ZrAuIn in F-43m was studied in DFT-r2SCAN, where its highest linear electro-optical (Pockels) coefficient equals 4.27 pm/V, its largest EO figure of merit n³r equals 402 pm/V, its largest n³r divided by the dielectric constant along the field equals 17.0 pm/V and its index of refraction (n) equals 4.55.